First-principles data

According to r2SCAN+rVV10, the reaction Si-O + NH3 → Si-NH2 + H-O of one molecule with one Si-O bond in borosilicate glass with four B to 15 Si (modelled as Si30B8O72) (mean over 3 typical bonds) (remark: barely checked against measurements; the glass is a bond-switching model; probably about 0.2 eV too low, to judge by coupled cluster on molecules; at some sites it includes the molecule's move from another atom, where it may react more easily) has an activation barrier (from the molecule's lowest state beside the bond) of 2.02 eV.